First-principles data

| crystal | symmetry | system | theory | result |
|---|---|---|---|---|
| Hf4Ti3In2PbB6N2 | P3m1 | - | DFT (r2SCAN) | bulk modulus 121 GPa |
| manganese cobalt phosphide MnCoP | Pnma | (100) surface | DFT (r2SCAN) | surface energy 1.97 J/m2 |
| ScGa2Al intermetallic | P-3m1 | (0001) surface, sites: 1 | RPA, on RPBE's structures | adsorption energy of H in the RPA 0.01 eV; adsorption energy of CO in the RPA -0.68 eV; adsorption energy of H less that of CO in the RPA 0.69 eV |
| copper oxide Cu15O8 | R-3m | (40-41) surface | DFT (r2SCAN) | surface energy 0.71 J/m2 |
| PdPt2Cu intermetallic | Cmmm | - | DFT (r2SCAN) | calculated band gap 0.00 eV |
| Ba4Lu3HO7I2 | I4mm | - | PBEsol, at the ground state's structure | estimated depth of Ce³⁺'s 5d level below the conduction band 0.81 eV |
| M-gadolinium tantalate | - | - | DFT (r2SCAN) | density 8.81 g/cm³; energy above competing phases 6 meV/atom; cohesive energy 7.37 eV/atom |
| barium tetragermanate (BaGe4O9) | P321 | - | DFT (r2SCAN) | hole self-trapping energy 0.94 eV; depth of the self-trapped hole's level 2.34 eV |